Calculated properties

| formula | symmetry | case | method | remark | result |
|---|---|---|---|---|---|
| Ge dangling bond with two Ge and one O back bonds near the Ge(001)/HfO2 interface | - | 0.4 Å into the Ge from interface 2, the lower (001) face of Ge against HfO2, total charge 0, reaction: Ge-H + H′2 → Ge-H′ + HH′ | r2SCAN + transition-state theory with a kT/h prefactor | one path at one site in one model; an end point may not be fully relaxed; more than one step, with one saddle converged; not checked against measurements | decadic logarithm of the ZPVE-corrected rate constant of the reverse reaction in s⁻¹ at 125 °C 5.5; decadic logarithm of the ZPVE-corrected rate constant of the reverse reaction in s⁻¹ at 400 °C 8.8 |
| β-Si3N4(0001):F,NH (6.0 and 6.0 nm⁻²) | - | intact adsorbed AlMe2(OiPr), coverage 0.67 per nm² | r2SCAN on r2SCAN+rVV10 geometries | at best metastable, as a reacted form is lower | adsorbate-induced VL shift vs. the surface before adsorption 0.11 eV |
| CHF3 on unpassivated hexagonal La2O3(0001) | - | coverage 0.83 per nm², intact | r2SCAN+rVV10 | - | shortest bond length between an F atom of the adsorbate and an La atom of the surface 2.95 Å; maximum change in C–F bond length upon adsorption 0.014 Å; maximum change in C–H bond length upon adsorption -0.004 Å |
| HfC | No. 225 | vacancy-assisted rhodium migration, on Hf's site, paired with a vacancy of Hf | RPBE on r2SCAN geometries | the same calculation in r2SCAN missed its lab check; a lower path may be missing | activation energy of diffusion at a fixed vacancy concentration 3.12 eV |
| rutile TiO2 | P42/mnm | Ir on Ti's site, charge +3, spin 1, about D2h symmetry, nucleus: O with 1 Ir at 1.88 Å and 2 Ti at 2.09 Å, 1.88 Å from the atom with the most spin, mean of 4 alike | DFT-HSE06 | the ground state is unsure | l = 1 component of the spin population in the atom's PAW sphere 0.229 electrons |
| substitutional Rh on the Pt site adjacent to a Se vacancy in freestanding single-layer 1T-PtSe2 | - | - | r2SCAN+rVV10 | depends on the cell's size; not checked against measurements | association energy for neutral defects (positive = bound) 0.51 eV |
| amorphous indium zinc oxide with an atomic In:Zn ratio of 1:5 | - | Zn atom (bonded to 4 O; 3.19 Å from the defect) at interstitial H (charge -1; as H on metal; nearest metals Zn at 1.7 Å, Zn at 1.7 Å, Zn at 1.9 Å, Zn at 3.1 Å and Zn at 3.2 Å) | DFT-r2SCAN | such values missed their lab check; a learned potential made the glass; usually not the lowest form at this charge | QCC C_Q for Zn-67 8.7 MHz; quadrupole asymmetry parameter η 0.67 |
| wurtzite GaN | P63mc | Nb on Ga's site, charge +1, spin 1/2, about C1 symmetry, nucleus: Ga with 4 N at 1.93 to 1.96 Å, 3.28 Å from the atom with the most spin, the lower in isotropic coupling's size of 2 such | DFT-HSE06 | the isotropic part lacks core polarization | principal value of A(⁶⁹Ga) closest to zero 75.0 MHz; middle principal value of A(⁶⁹Ga) by magnitude 75.7 MHz; ⁶⁹Ga principal hyperfine coupling constant (largest in magnitude) 86.3 MHz |
| Co on the Ti site at the (113) twin boundary in C54 TiSi2 | - | substituting on the most open Ti site, one solute atom per 0.72 nm², with a the shortest axis and c the longest | DFT-r2SCAN | not checked against measurements | energy change on moving the solute from a substitutional site in bulk TiSi2 to the segregation site -0.93 eV |
| layered hexagonal (held flat) ZnS with Mg on 8.33% of the cation sites | - | stress-free, one quasi-random Zn44Mg4S48 cell | r2SCAN+rVV10 | not checked against measurements | energy difference from the wurtzite phase, E − E_wurtzite 323.6 meV per formula unit |
| a-InGaZnO (In:Ga:Zn = 1:4:1) | - | O atom (bonded to 3 Ga at 1.90 to 1.94 Å), defect-free, quenched sample 7 | r2SCAN with semicore states | such values missed their lab check; a learned potential made the glass | oxygen-17 quadrupolar coupling C_Q 5.58 MHz |
| α-quartz SiO2 | - | nearest-neighbor C_Si–Cu_i pair, charge 0, C1 symmetry, local vibrational mode: the 3rd highest of 3, in a phonon gap | PBEsol at r2SCAN's lattice | its lab check passed, but had no case like this | harmonic wavenumber ν̃ 926 cm-1 |
| Cu | No. 225 | periodically ordered alloy containing 1 As_Cu per 16 Cu lattice sites, neutral Cu15As cell of symmetry Im-3m, in tension along [110], other stresses relaxed | DFT-r2SCAN | - | lateral strain ε_lat normal to the plane containing the load axis and [001] at 10% longitudinal tensile strain 2.4 % |
| Si2N2O | - | struck N lattice atom, sinoite structure, axes c < b < a, bonded to 3 Si, 200-atom cell at 0 K, kicked about 3° off [100], 59° from pointing at a bonded neighbour, on a line that passes 1.1 Å from the O atom 2.5 Å ahead | r2SCAN molecular dynamics | this method missed its lab check in oxides; from the kinematics of one head-on collision with a free atom | lowest Xe ion impact energy that can deliver the threshold recoil for any residual damage 51.7 eV; knock-on threshold E_th (incident electron energy, any stable defect) 104 keV |
| zinc blende ZnS with Mg on 33.3% of the cation sites | - | stress-free, one quasi-random Zn32Mg16S48 cell | r2SCAN+rVV10 | not checked against measurements | energy difference from the wurtzite phase, E − E_wurtzite 0.3 meV per formula unit |
| H2 on Ru(10-15) with 3.0 TMM nm⁻² preadsorbed | - | 1.35 nm² cell, tmm: trimethylenemethane | rev-vdW-DF2 | this method missed its lab check on clean surfaces; it may split as it lands; the search may have missed a lower arrangement of the layer | ΔΔE_ads vs. clean surface (positive = weaker binding) 0.28 eV |